Calculated properties

We ran GGA-PBEsol on Ba₃SrNi₂As₂O₁₂ in P-4m2 and found that its refractive index at 589 nm is 1.227, its k at 589 nm is 1.967, its refractive index at 193 nm is 2.240 and its k at 193 nm is 0.263.

When Ge₄Zn₂O₄Br₃Cl in P1 (at 2 GPa) is calculated with r2SCAN+rVV10, the lattice parameter along the a axis is 6.014 Å, the lattice parameter b is 6.487 Å, the lattice parameter c is 6.959 Å, the density ρ is 5.178 g/cc, the nearest-neighbor distance averaged over all atoms is 2.140 Å and the minimum first-shell distance around Cl is 2.439 Å.

We ran r²SCAN on ordered MnSi₀.₅Ge₀.₅ in P2₁ (+1.6% biaxial strain in the (001) plane, other dimensions held) and found that its theoretical bandgap energy is 0.00 eV.

We ran mBEEF on In₂Al₂PAs₃ in Cmm2 (+3% biaxial strain in the (001) plane, other dimensions held) and found that its theoretical bandgap energy is 1.09 eV.

We ran SG4 on Ti₆Ga₂O in Fm-3m and found that its lowest optical phonon frequency at Γ (imaginary shown as negative) is 155.3 cm^-1.

When UGa3 in P4/mmm is calculated with GGA-PBEsol (remark: not the ground state), the density ρ is 10.09 g/cc, the nearest-neighbor distance averaged over all atoms is 2.958 Å, the lattice parameter along the a axis is 4.184 Å, the lattice parameter c is 4.205 Å and the average nearest-neighbor distance at the 12-coordinate Ga site is 2.963 Å. When UGa3 (Cu3Au type, Pm-3m) is measured, the density is 9.686 g/cm³ (X-ray density).

When Mg4CdZnS6 in P2/m is calculated with HSE, the lattice parameter along the a axis is 6.408 Å, the lattice parameter b is 3.695 Å, the lattice parameter c is 9.039 Å, the density ρ is 3.626 g/cc, the nearest-neighbor distance averaged over all atoms is 2.593 Å and the angle between the a and c axes of the conventional cell is 90.05 deg.

When La₈Cu₂Ag in C2/m (-0.8% biaxial strain in the (010) plane) is calculated with PET-OMat-S (machine-learned potential), the strain energy Es is 0.670 meV/atom and the mean in-plane stress σ∥ (positive = tensile) is -0.431 GPa.

When C₁₈H₁₂F₄ in P-1 (+1% uniaxial strain along [010]) is calculated with LDA, the theoretical bandgap energy is 1.57 eV.

We ran GGA-PBEsol on Ga₂AlAs₂P in Imm2 (remark: doubtful) and found that its me* is 0.08 m_0.

When Cs₂SnF₆ in Fm-3m is calculated with HSE06@PBE, the theoretical bandgap energy is 8.13 eV.

We ran optB86b-vdW on ZrZnPbAl in Pmmm (-1.6% biaxial strain in the (001) plane) (remark: doubtful) and found that its mean magnitude of the group velocity on the Fermi surface is 5.697 10⁵ m/s.